Calculated properties

Ir<sub>2</sub>RhAl<sub>4</sub> [R-3m, No. 166] | HSE06 | N(E) within ~0.2 eV of E<sub>F</sub> 0.359 states/eV per atom
Ti<sub>2</sub>Co<sub>4</sub>InAl [P4/mmm, No. 123] | OFR2 | N(E) within ~0.2 eV of E<sub>F</sub> 0.374 states/eV per atom | spin polarization near E<sub>F</sub> 92.94 % | largest local magnetic moment (spin contribution) 0.736 Bohr magnetons
Y<sub>2</sub>Pd<sub>2</sub>Co [Immm, No. 71], 15 GPa | AM05 | N(E) within ~0.2 eV of E<sub>F</sub> 0.847 states/eV per atom
L12 Pt<sub>3</sub>In, -0.8% [110] uniaxial strain | r2SCAN | N(E) within ~0.2 eV of E<sub>F</sub> 0.718 states/eV per atom | ⟨v<sub>F</sub>⟩ 4.182 10⁵ m/s | strain-induced change in total energy 0.676 meV atom⁻¹ | stress along the uniaxial loading direction (positive for tension) -1.740 GPa
Hf<sub>8</sub>Cr [I4/mmm, No. 139] | HSE06 | N(E) within ~0.2 eV of E<sub>F</sub> 1.071 states/eV per atom
LiGa<sub>6</sub>Al [P4/mmm, No. 123], 10 GPa | r2SCAN | N(E) within ~0.2 eV of E<sub>F</sub> 0.306 states/eV per atom
YNiIn<sub>5</sub> [P4/mmm, No. 123] | WC | N(E) within ~0.2 eV of E<sub>F</sub> 0.464 states/eV per atom
TiV<sub>2</sub>Cr [Immm, No. 71] | r2SCAN | N(E) within ~0.2 eV of E<sub>F</sub> 1.238 states/eV per atom | ⟨v<sub>F</sub>⟩ 2.986 10⁵ m/s | Hill-averaged shear modulus G<sub>H</sub> 57.12 GPa | E<sub>Hill</sub> 154.9 GPa | VRH Poisson's ratio 0.356 | v<sub>L</sub> (polycrystal) 6.442 km s⁻¹